Computed values

TiSi<sub>2</sub>O<sub>6</sub> in the amorphous state, one CO molecule, at one cell's bottleneck, in a ring of 3 Ti, 4 Si and 7 O atoms, centred 2.13 Å from the nearest atom of the undisturbed glass, closest contact C to O 2.46 Å by PBE0-D3(BJ) on r²SCAN+rVV10 geometries (remark: not checked against measurements; a learned potential made the glass) -> barrier to permeation (highest point of the easiest path through the glass, relative to the free gas) 1.12 eV
LaAlO<sub>3</sub> in the amorphous state, one N2 molecule, at one cell's bottleneck, in a ring of 5 Al and 5 O atoms, centred 1.68 Å from the nearest atom of the undisturbed glass, closest contact N to O 2.39 Å by r²SCAN+rVV10 (remark: not checked against measurements; a learned potential made the glass; bonds of the glass change) -> barrier to permeation (highest point of the easiest path through the glass, relative to the free gas) 2.57 eV, barrier to diffusion (highest point of the easiest path through the glass, relative to the lowest site) 1.97 eV, zero-point correction to the barrier to permeation 0.07 eV
amorphous SiO<sub>2</sub> with one OH group per six Si atoms (Si<sub>36</sub>O<sub>75</sub>H<sub>6</sub> model), one Cl2 molecule, at one cell's bottleneck, in a ring of 11 Si and 11 O atoms, centred 2.07 Å from the nearest atom of the undisturbed glass, closest contact Cl to O 2.68 Å by rev-vdW-DF2 on r²SCAN+rVV10 geometries (remark: not checked against measurements; the glass is a bond-switching model; counted from a lower form of the glass; a lower path may be missing) -> barrier to permeation (highest point of the easiest path through the glass, relative to the free gas) 2.16 eV, barrier to diffusion (highest point of the easiest path through the glass, relative to the lowest site) 2.40 eV
GeS<sub>2</sub> in the amorphous state, one NH3 molecule, at one cell's bottleneck, in a ring of 9 Ge and 9 S atoms, centred 2.21 Å from the nearest atom of the undisturbed glass, closest contact N to Ge 2.17 Å by PBE0-D3(BJ) on r²SCAN+rVV10 geometries (remark: not checked against measurements; a learned potential made the glass; a lower path may be missing; the top is approximate, as no saddle converged) -> barrier to permeation (highest point of the easiest path through the glass, relative to the free gas) -0.14 eV, barrier to diffusion (highest point of the easiest path through the glass, relative to the lowest site) 1.17 eV
amorphous GeSe2, one He atom, at one cell's bottleneck, centred 2.31 Å from the nearest atom of the undisturbed glass, closest contact He to Se 2.67 Å by PBE0-D3(BJ) on r²SCAN+rVV10 geometries (remark: not checked against measurements; a learned potential made the glass) -> barrier to permeation (highest point of the easiest path through the glass, relative to the free gas) 0.36 eV, barrier to diffusion (highest point of the easiest path through the glass, relative to the lowest site) 0.39 eV
CaMgSi<sub>2</sub>O<sub>6</sub> in the amorphous state, one Ar atom, at one cell's bottleneck, in a ring of 2 Ca, 3 Si and 5 O atoms, centred 1.09 Å from the nearest atom of the undisturbed glass, closest contact Ar to O 2.67 Å by r²SCAN+rVV10 (remark: not checked against measurements; a learned potential made the glass; bonds of the glass change; a lower path may be missing) -> barrier to permeation (highest point of the easiest path through the glass, relative to the free gas) 3.48 eV, barrier to diffusion (highest point of the easiest path through the glass, relative to the lowest site) 2.76 eV, zero-point correction to the barrier to permeation 0.03 eV
amorphous SnO2, one Ar atom, at one cell's bottleneck, in a ring of 5 Sn and 5 O atoms, centred 1.59 Å from the nearest atom of the undisturbed glass, closest contact Ar to O 2.43 Å by rev-vdW-DF2 on r²SCAN+rVV10 geometries (remark: not checked against measurements; a learned potential made the glass; bonds of the glass change; a lower path may be missing) -> barrier to permeation (highest point of the easiest path through the glass, relative to the free gas) 5.16 eV, barrier to diffusion (highest point of the easiest path through the glass, relative to the lowest site) 2.92 eV
a-C:H with a hydrogen content of 36 at.% (simulation cell C<sub>96</sub>H<sub>54</sub>), one CO2 molecule, at one cell's bottleneck, in a ring of 23 C atoms, centred 1.52 Å from the nearest atom of the undisturbed glass, closest contact O to H 1.83 Å by r²SCAN on r²SCAN+rVV10 geometries (remark: not checked against measurements; the glass is a bond-switching model; for the intact gas, which may also react with the glass) -> barrier to permeation (highest point of the easiest path through the glass, relative to the free gas) 2.38 eV, barrier to diffusion (highest point of the easiest path through the glass, relative to the lowest site) 1.84 eV
borosilicate glass with four B to 15 Si (modelled as Si30B8O72), one CO2 molecule, at one cell's bottleneck, in a ring of 7 Si, 3 B and 10 O atoms, centred 2.44 Å from the nearest atom of the undisturbed glass, closest contact C to O 2.69 Å by PBE0-D3(BJ) on r²SCAN+rVV10 geometries (remark: not checked against measurements; the glass is a bond-switching model) -> barrier to permeation (highest point of the easiest path through the glass, relative to the free gas) 0.27 eV, barrier to diffusion (highest point of the easiest path through the glass, relative to the lowest site) 0.68 eV
HfAl<sub>2</sub>O<sub>5</sub> in the amorphous state, one Kr atom, at one cell's bottleneck, in a ring of 4 Al, 2 Hf and 6 O atoms, centred 1.14 Å from the nearest atom of the undisturbed glass, closest contact Kr to O 2.47 Å by rev-vdW-DF2 on r²SCAN+rVV10 geometries (remark: not checked against measurements; a learned potential made the glass; bonds of the glass change; one of the path's saddles is unconfirmed, so the barrier may be too low; a lower path may be missing) -> barrier to permeation (highest point of the easiest path through the glass, relative to the free gas) 7.01 eV, barrier to diffusion (highest point of the easiest path through the glass, relative to the lowest site) 4.11 eV
ZrO<sub>2</sub> in the amorphous state, one triplet O2 molecule, at one cell's bottleneck, in a ring of 5 Zr and 5 O atoms, centred 1.09 Å from the nearest atom of the undisturbed glass, closest contact O to O 2.15 Å by r²SCAN on r²SCAN+rVV10 geometries (remark: not checked against measurements; a learned potential made the glass; bonds of the glass change; the search can miss sites where the gas takes an electron or reacts; for the intact gas, which may also react with the glass; the gas is partly an ion, which semilocal DFT favours; some of the gas's spin passes to the glass; one of the path's saddles is unconfirmed, so the barrier may be too low; a lower path may be missing) -> barrier to permeation (highest point of the easiest path through the glass, relative to the free gas) 5.39 eV, barrier to diffusion (highest point of the easiest path through the glass, relative to the lowest site) 4.42 eV
Y<sub>2</sub>Si<sub>2</sub>O<sub>7</sub> in the amorphous state, one H2O molecule, at one cell's bottleneck, in a ring of 4 Y, 3 Si and 7 O atoms, centred 1.3 Å from the nearest atom of the undisturbed glass, closest contact H to O 1.39 Å by r²SCAN+rVV10 (remark: not checked against measurements; a learned potential made the glass; bonds of the glass change; for the intact gas, which may also react with the glass; one of the path's saddles is unconfirmed, so the barrier may be too low; a lower path may be missing; the top is approximate, as no saddle converged) -> barrier to permeation (highest point of the easiest path through the glass, relative to the free gas) 0.92 eV, barrier to diffusion (highest point of the easiest path through the glass, relative to the lowest site) 2.16 eV, zero-point correction to the barrier to permeation 0.08 eV
a-SiOₓ (x = 1.75, Si<sub>40</sub>O<sub>70</sub> model), one NH3 molecule, at one cell's bottleneck, in a ring of 7 Si and 6 O atoms, centred 2.39 Å from the nearest atom of the undisturbed glass, closest contact H to O 2.02 Å by rev-vdW-DF2 on r²SCAN+rVV10 geometries (remark: not checked against measurements; the glass is a bond-switching model) -> barrier to permeation (highest point of the easiest path through the glass, relative to the free gas) 0.38 eV, barrier to diffusion (highest point of the easiest path through the glass, relative to the lowest site) 1.08 eV
amorphous Nb2O5, one triplet O2 molecule, at one cell's bottleneck, in a ring of 7 Nb and 7 O atoms, centred 2.05 Å from the nearest atom of the undisturbed glass, closest contact O to O 2.31 Å by rev-vdW-DF2 on r²SCAN+rVV10 geometries (remark: not checked against measurements; a learned potential made the glass; bonds of the glass change; the search can miss sites where the gas takes an electron or reacts) -> barrier to permeation (highest point of the easiest path through the glass, relative to the free gas) 1.55 eV, barrier to diffusion (highest point of the easiest path through the glass, relative to the lowest site) 1.76 eV
silicon-rich amorphous SiN:H network in which H makes up 13% of the atoms (Si<sub>52</sub>N<sub>56</sub>H<sub>16</sub> cell), one He atom, at one cell's bottleneck, in a ring of 4 Si and 4 N atoms, centred 1.87 Å from the nearest atom of the undisturbed glass, closest contact He to N 2.01 Å by rev-vdW-DF2 on r²SCAN+rVV10 geometries (remark: not checked against measurements; the glass is a bond-switching model) -> barrier to permeation (highest point of the easiest path through the glass, relative to the free gas) 2.13 eV, barrier to diffusion (highest point of the easiest path through the glass, relative to the lowest site) 2.19 eV
Ta<sub>3</sub>N<sub>5</sub> in the amorphous state, one He atom, at one cell's bottleneck, in a ring of 4 Ta and 4 N atoms, centred 1.82 Å from the nearest atom of the undisturbed glass, closest contact He to N 2.04 Å by PBE0-D3(BJ) on r²SCAN+rVV10 geometries (remark: not checked against measurements; a learned potential made the glass) -> barrier to permeation (highest point of the easiest path through the glass, relative to the free gas) 1.71 eV, barrier to diffusion (highest point of the easiest path through the glass, relative to the lowest site) 1.52 eV